Calculated properties

PBEsol gives Si_W in HfWO₄ (#65) (1 out of 4) a lattice parameter a of 6.565 angstrom, a b lattice parameter of 6.475 angstrom, a unit-cell edge length c of 3.185 angstrom, a doped-site bond distance d_avg, averaged over the 6 nearest neighbours of 1.822 angstrom and a change in average atomic volume of -4.617 %. PBEsol predicts that Te_I in Mg₂AsI (#156) (-0.75% biaxial strain in the (0001) plane (indexed on the ordered cell), 25% Te doping) has a lattice parameter a of 4.390 angstrom, a unit-cell edge length c of 7.438 angstrom, a doped-site bond distance d_avg, averaged over the 3 nearest neighbours of 2.767 angstrom and a change in average atomic volume of 0.332 %. LDA predicts that I_Se (next to 1 Bi and 2 Sb) in a sheet of BiSbSe₂Te (1 out of 8) has a lattice parameter a of 4.224 angstrom, a b lattice parameter of 7.233 angstrom, a vertical distance between the top and bottom atoms of 7.364 angstrom, a doped-site bond distance d_avg, averaged over the 3 nearest neighbours of 3.168 angstrom and an areal strain based on area per atom of 4.549 %. PBE+D3(BJ) predicts that Nb_W (site 2 of 2) in ordered W₀.₅Mo₀.₅S₀.₂₅Se₁.₇₅ (#156) (1 out of 6) has a lattice parameter a of 3.278 angstrom, a unit-cell edge length c of 25.20 angstrom, a doped-site bond distance d_avg, averaged over the 6 nearest neighbours of 2.565 angstrom and a change in average atomic volume of 0.250 %. PBE predicts that lanthanum yttrium oxide (#11) has a lattice parameter a of 5.986 angstrom, a b lattice parameter of 3.788 angstrom, a unit-cell edge length c of 6.689 angstrom, a crystallographic density Dx of 6.040 g/cm3, a mean nearest-neighbour distance of 2.295 angstrom and a β angle of the conventional unit cell of 90.87 deg. PBEsol predicts that CoNiAl₂ (#123) has a lattice parameter a of 2.820 angstrom and a unit-cell edge length c of 5.775 angstrom. Experimentally, Fe2O3 (R-3c) has a = 5.025, c = 13.735 Å (hematite, corundum type) and a density of 5.26 g/cm³ (α (hematite)). r²SCAN gives α-ferric oxide a lattice parameter a of 5.094 angstrom, a unit-cell edge length c of 13.77 angstrom, a crystallographic density Dx of 5.143 g/cm3, a mean nearest-neighbour distance of 1.966 angstrom and a shortest interatomic contact of 1.966 angstrom. PBE gives Mo_Ti (site 1 of 2) in Ti₃NbSi₈ (#8) (1 out of 6) a lattice parameter a of 7.087 angstrom, a b lattice parameter of 7.182 angstrom, a unit-cell edge length c of 7.073 angstrom, a doped-site bond distance d_avg, averaged over the 10 nearest neighbours of 2.669 angstrom and a change in average atomic volume of -0.010 %. In the lab, CdSe (F-43m) shows a = 6.05 Å (β (cubic)) and a density of 5.66 g/cm³ (zinc blende). PBEsol gives zinc-blende cadmium selenide a lattice parameter a of 6.073 angstrom, a crystallographic density Dx of 5.675 g/cm3, a mean nearest-neighbour distance of 2.630 angstrom and a shortest interatomic contact of 2.630 angstrom. PBE predicts that ordered FeS₀.₂₅Te₀.₇₅ (#42) has a lattice parameter a of 7.151 angstrom, a b lattice parameter of 7.155 angstrom, a unit-cell edge length c of 13.88 angstrom, a crystallographic density Dx of 5.970 g/cm3, a mean nearest-neighbour distance of 2.378 angstrom and an average nearest-neighbor distance around S (CN = 4) of 2.260 angstrom. LDA gives BaNbO3 (P63/mmc) a lattice parameter a of 5.819 angstrom and a unit-cell edge length c of 13.95 angstrom. r²SCAN predicts that a vanadium-on-hafnium substitution in rock-salt hafnium carbide (1 out of 16) has a lattice parameter a of 4.608 angstrom, a doped-site bond distance d_avg, averaged over the 6 nearest neighbours of 2.241 angstrom and a change in average atomic volume of -1.682 %.